Compound  Space group  System  Functional  Remark  Result  measured
NiMg4O5  C2/m, monoclinic  (100) surface, t_film = 8.6 Å  rigid-ion Morse (force field)  -  E_surf 2.9 J m⁻²  -
MoTiZr2Se8  C2/m, monoclinic  -  HSE06 hybrid DFT  -  calculated energy gap 0.0 eV  -
Zn2RuSc2  I4/mmm, tetragonal  (101) surface, t_film = 12.6 Å  r2SCAN meta-GGA  -  E_surf 1.9 J m⁻²  -
GdBaO3  R-3c, rhombohedral  (10-10) surface, t_film = 7.1 Å  HSE06 hybrid DFT  -  net magnetic moment μ 1.2 μB/atom  -
VHf2Ge2  P4/mbm, tetragonal  -  HSE06 hybrid DFT  -  highest zone-center phonon frequency of the computed cell 294.9 cm⁻¹  -
SrSnS2  Pmn21  -  GGA-PBEsol  -  bulk modulus B 50 GPa  -
Sb4SiSe7S  R3m, rhombohedral  -  MS2  -  m_h* (harmonic average over directions) 0.551 mₑ; median optical transition energy 3.369 eV; formation energy referenced to the F-43m phases of Sb4SiSe8 and Sb4SiS8 -5.636 meV/atom  -
fluorite CeO2  -  (111) surface, t_film = 9.3 Å  r²SCAN+SOC  -  E_surf 0.9 J m⁻²  CeO2 (Fm-3m): mean surface energy = 0.86 J/m² (surface enthalpy, hydrated surface, averaged over facets, calorimetry on nanoparticles)
Ag2CsBrCl2  Cmcm, orthorhombic  -  SevenNet-l3i5 (machine-learned potential)  -  transverse elastic wave velocity in the polycrystal 1.018 km/s; Θ_D (elastic) 103.8 K  -
Ta2W2MoN5  P-6m2  -  MS-PBEl  doubtful: the cell's symmetry or starting geometry may have kept it from a lower structure  density of states N(E) averaged over approximately E_F ± 0.4 eV 0.372 states/eV per atom  -
PtSn2HfSe8  -  2D form  HSE06 hybrid DFT  -  EA 4.7 eV  -
SnCa3  P63/mmc, hexagonal  (0001) surface, t_film = 11.1 Å  r²SCAN+D3(BJ)  -  E_surf 0.9 J m⁻²  -
Zn2Y2Ca  P4/mbm, tetragonal  -  PET-OMAD-S (machine-learned potential)  without LO-TO splitting  ω_max(Γ) 176 cm⁻¹  -
PtReHf2  Cmmm, orthorhombic  -  GGA-PBEsol  -  density of states N(E) averaged over approximately E_F ± 0.4 eV 0.504 states/eV per atom; Voigt–Reuss–Hill shear modulus 83.71 GPa; Young's modulus (Voigt–Reuss–Hill average) 221.8 GPa; polycrystalline Poisson's ratio ν (Hill average) 0.325; polycrystalline longitudinal sound velocity 4.273 km/s; transverse elastic wave velocity in the polycrystal 2.177 km/s  -
Sn4AuIr  P4/mmm, tetragonal  (101) surface, t_film = 7.5 Å  HSE06 hybrid DFT  -  calculated energy gap 0.0 eV  -
VPdTe4  Cm  sheet, 1 layer  r²SCAN+D3(BJ)  doubtful  workfunction 4.7 eV  -